Computed values

formula  space group  system  method  remark  result
Si0.5Ge0.5(100)-(2×1) surface, each dimer atom capped by one Cl  -  etch step (*Si)GeCl3 + *Si-Cl → *Si-*Si + GeCl4(g), where the two that stay were already bonded before the step (GeCl4 leaving, with a neighbour's Cl; once the site has reacted with 2 Cl2), at a site where one Ge atom starts bonded to Cl at 2.17, Cl at 2.17, Cl at 2.17, Si at 2.52 Å, 1.22 nm² cell  RPBE//r²SCAN+rVV10  r2SCAN+rVV10 missed its lab check on barriers; a lower path may exist; includes the strain of a crowded layer; one random arrangement of the alloy  Ea -0.68 eV; energy barrier of the back reaction from the adsorbed products 0.93 eV
bare Co(0001)  -  band of the C-N stretch of NH bonded to C and two Co (one mode per cell) at the reacting site after the step aniline → NHPh* + H* (aniline dissociates at a bond to H), 0.8 nm² cell  DFT-PBEsol  such values missed their lab check in r2SCAN+rVV10; the product may have lower forms  ν̃_harm 1187 cm-1
free-standing (111) slab of polar orthorhombic (Pca21) Hf0.5Zr0.5O2 with 2 cation layers  -  polar axis c, Hf and Zr in alternate planes, with 4 H2O taken up on each face and 1 × (H⁺ taken off on the positive face and H⁺ added on the negative face) per 45 Å² cell  r²SCAN+rVV10  not checked against measurements  in-plane surface stress τ in the direction of the 7.14 Å cell vector (positive in tension) 0.78 N/m; magnitude of the surface stress fxy (x along the 7.14 Å cell edge) 0.01 N/m
substitutional germanium on an tantalum site in a-Cu50Ta50  -  mean over sites  DFT-r2SCAN  not checked against measurements; a learned potential made the glass; only 1 site gave a value; sites were chosen for an easy hop of the host's atom  defect-pair binding energy with a neighbouring V_Ta (positive: attractive, negative: repulsive) -0.16 eV; jump barrier into an adjacent tantalum vacancy 0.36 eV
rhombohedral AlF3  -  point defect Sc_Al  r²SCAN with HSE06 band edges  a further charge may be stable  maximum stable charge state 0.00 e; lowest stable charge state q -1 e
gaseous Fe(C7H6N)(C5H5) (C7H6N has SMILES N#CC[c-]1cccc1)  -  from the crystal with space group P21/c, 4 formula units per primitive cell  rev-vdW-DF2  -  dipole moment 3.79 D; minimum harmonic wave number 36 cm-1; mean r(Fe–C) 2.033 Å
the reaction H2O* → OH* + H* on Si-terminated PtSi(011) (axes b < a < c) precovered with 15.8 Si per nm²  -  1.58 nm² cell  harmonic transition-state theory on optB88-vdW//rev-vdW-DF2  the same calculation in rev-vdW-DF2 missed its lab check on clean surfaces' barriers; the surface itself rearranges; the search may have missed a lower arrangement of the layer  base-10 logarithm of the forward reaction rate constant in s⁻¹ at 200 °C 12.3; base-10 logarithm of the forward reaction rate constant in s⁻¹ at 300 °C 12.3; base-10 logarithm of the forward reaction rate constant in s⁻¹ at 400 °C 12.3; log10 of the reactive uptake coefficient per gas-surface collision at T = 300 °C -1.1
hydroxylated monoclinic HfO2(-111), with 2.3 terminal OH and 2.3 bridging OH per nm²  -  intact adsorbed W(NtBu)2(NMe2)2, coverage 0.57 per nm²  r²SCAN on r²SCAN+rVV10 geometries  at best metastable, as a reacted form is lower  E_vac(with adsorbate) − E_vac(without adsorbate) -0.66 eV
reaction Ru(EtCp)2* → Ru(cyclo[C(CH2CH3)CCHCHCH])(EtCp)* + H* on Ru(10-15) precovered with 11.8 H per nm²  -  1.69 nm² cell  harmonic transition-state theory on RPBE//rev-vdW-DF2  may be too fast, as any rise to the separated fragments isn't counted  decadic logarithm of the reactive sticking coefficient at 300 °C in the absence of blocking by the layer -27.4
gaseous LiC10H28NOSi2, the monomer of Li2(hmds)2(C4H10O)2 (C4H10O has SMILES CCOCC)  -  from the crystal with space group P-4n2, 2 formula units per primitive cell  rev-vdW-DF2  -  minimum harmonic wave number 9 cm-1
bimolecular surface step on Al/Co-terminated CoAl(110) that takes Co(tmeda)Cl2* + AlCl3* to Co(tmeda)Cl* + AlCl4*  -  tmeda: tetramethylethylenediamine  harmonic transition-state theory on optB88-vdW//rev-vdW-DF2  the same calculation in rev-vdW-DF2 missed its lab check on barriers; a bond is so stretched that an adsorbate may be little more than its pieces; the program warned about an electronic state; only an estimate, as no saddle converged; further bonds break past the saddle  log10 kb (s⁻¹ per site, unit coverages) at 300 °C 0.2
4H-CSi  P63mc, hexagonal  point defect Au_i, 4H polytype, charge 0, spin 1/2, about C1 symmetry  PBEsol on HSE06 geometries  this charge is never the stable one  summed spin population Σρ(Au) 0.01 electrons; summed spin population Σρ(C) 0.40 electrons; summed spin population Σρ(Si) 0.59 electrons